DFT results

compound, case, theory, remark, result
second intermediate in the aqueous cleavage of the Si-N bond of Si(NHSiH3)(NH2)2-NHSiH3 (a cluster model of silicon nitride) by two HF, "3 further explicit waters, etchant at 1 mol/L, its parts already together, associative path; at this point: adduct", B3LYP-D4/C-PCM, -, Si-N distance (bond to the leaving group) 1.722 Å; Si-F distance (new bond) 1.725 Å; angle between the new bond and the bond to the leaving group 90 degrees
second intermediate in the aqueous cleavage of the Si-N bond of SiF3-N(SiH3)2 (a cluster model of silicon nitride) by water, "6 further explicit waters, in pure water, associative path; at this point: adduct", B3LYP-D4/C-PCM, -, Si-N distance (bond to the leaving group) 1.743 Å; Si-O distance (new bond) 1.666 Å; angle between the new bond and the bond to the leaving group 124 degrees
transition state of the second step of aqueous silicon–nitrogen bond cleavage by H2F3⁻ in the silicon nitride model compound Si(NH2)2(OH)–N(SiH3)2, "3 further explicit waters, etchant at 1 mol/L, associative path; at this point: 2 H transfers", B3LYP-D4/C-PCM, -, Si-N distance (bond to the leaving group) 1.751 Å; magnitude of the imaginary frequency 509 cm-1
first intermediate in the aqueous cleavage of the Si-N bond of Si(NHSiH3)(OH)2-NHSiH3 (a cluster model of silicon nitride) by HO2⁻ (keeping its O-O bond), "3 further explicit waters, etchant at 1 mol/L, associative path; at this point: adduct", B3LYP-D4/C-PCM, -, Si-N distance (bond to the leaving group) 1.758 Å
sixth transition state in the aqueous cleavage of the Si-N bond of Si(OSiH3)(NH2)2-NHSiH3 (a cluster model of silicon oxynitride) by H2F3⁻, "3 further explicit waters, etchant at 1 mol/L, associative path; at this point: Si-N breaks", B3LYP-D4/C-PCM, -, Si-N distance (bond to the leaving group) 2.992 Å; magnitude of the imaginary frequency 52 cm-1
second TS of Si-N bond scission by HF in aqueous solution (Si(NH2)2(OH)-NHSiH3 cluster model of silicon nitride), "6 further explicit waters, etchant at 1 mol/L, associative path; at this point: H transfer", B3LYP-D4/C-PCM, -, Si-N distance (bond to the leaving group) 1.738 Å; magnitude of the imaginary frequency 626 cm-1
the second transition state in the aqueous cleavage of the Si-N bond of Si(NH2)3-N(CH3)SiH3 (a cluster model of SiCN) by HF with H3O⁺, "3 further explicit waters, etchant at 1 mol/L, its parts already together, associative path; at this point: 2 H transfers", B3LYP-D4/C-PCM, -, Si-N distance (bond to the leaving group) 1.725 Å; magnitude of the imaginary frequency 606 cm-1
TS1 for aqueous HF2⁻/NH4⁺ cleavage of the Si-N bond in the silicon nitride cluster Si(NHSiH3)(NH2)2-NH2, "3 further explicit waters, etchant at 1 mol/L, its parts already together, associative path; at this point: Si-F forms", B3LYP-D4/C-PCM, -, Si-N distance (bond to the leaving group) 1.851 Å; magnitude of the imaginary frequency 105 cm-1; Si-F distance (forming bond) 2.404 Å; angle between the forming bond and the bond to the leaving group 75 degrees
second TS in the cleavage of the Si-N bond of Si(NHSiH3)(NH2)2-NHSiH3 by H3PO4 with H3O⁺ in water (cluster model of Si₃N₄), "3 further explicit waters, etchant at 1 mol/L, its parts already together, associative path; at this point: H transfer", B3LYP-D4/C-PCM, -, Si-N distance (bond to the leaving group) 1.803 Å; magnitude of the imaginary frequency 981 cm-1
transition state of the second step of aqueous silicon–nitrogen bond cleavage by HF2⁻ in the silicon nitride model compound Si(NH2)3–NH2, "2 further explicit waters, etchant at 1 mol/L, associative path; at this point: Si-N breaks", B3LYP-D4/C-PCM, -, Si-N distance (bond to the leaving group) 2.665 Å; magnitude of the imaginary frequency 68 cm-1
fourth intermediate in the aqueous cleavage of the Si-N bond of Si(SiH3)2(NH2)-NHSiH3 (a cluster model of silicon-rich nitride) by water (helped by H3PO4), "3 further explicit waters, etchant at 1 mol/L, associative path; at this point: adduct", B3LYP-D4/C-PCM, -, Si-N distance (bond to the leaving group) 2.019 Å
"transition state 2 of the Si(CH3)(NH2)2-NHSiH3 + H2PO4⁻ reaction in aqueous solution (Si–N scission, cluster model of SiCN)", "3 further explicit waters, etchant at 1 mol/L, associative path; at this point: H transfer", B3LYP-D4/C-PCM, -, Si-N distance (bond to the leaving group) 1.910 Å; magnitude of the imaginary frequency 706 cm-1
"third transition state (TS3) in the aqueous cleavage of the Si-N bond of Si(OH)3-N(CH3)SiH3, a cluster model of SiCN, by F⁻", "3 further explicit waters, etchant at 1 mol/L, associative path; at this point: H transfer", B3LYP-D4/C-PCM, -, Si-N distance (bond to the leaving group) 2.074 Å; magnitude of the imaginary frequency 724 cm-1
third transition state for Si–N bond breaking in silicon nitride wet etching by aqueous H2F3⁻ (cluster model Si(NH2)F2-N(SiH3)2), "3 further explicit waters, etchant at 1 mol/L, associative path; at this point: Si-F forms and H transfer", B3LYP-D4/C-PCM, -, Si-N distance (bond to the leaving group) 1.739 Å; magnitude of the imaginary frequency 48 cm-1; Si-F distance (forming bond) 2.740 Å; angle between the forming bond and the bond to the leaving group 175 degrees
the first transition state in the aqueous cleavage of the Si-N bond of Si(SiH3)2(NH2)-NHSiH3 (a cluster model of silicon-rich nitride) by HF, "3 further explicit waters, etchant at 1 mol/L, associative path; at this point: Si-F forms", B3LYP-D4/C-PCM, -, Si-N distance (bond to the leaving group) 1.720 Å; magnitude of the imaginary frequency 99 cm-1; Si-F distance (forming bond) 2.217 Å; angle between the forming bond and the bond to the leaving group 81 degrees
intermediate of the gas-phase ligand exchange Ni(Me-amd)2 + SiH2Cl2 → Ni(Me-amd)Cl + SiH2ClN(C(CH3)(NCH3))(CH3), "singlet, with both the old and the new bonds; Me-amd: N,N'-dimethylacetamidinate", ωB97X-D3(BJ), spin-contaminated, Si-N distance (bond that the reaction forms) 1.77 Å; Si-N Mayer bond order (bond that the reaction forms) 0.93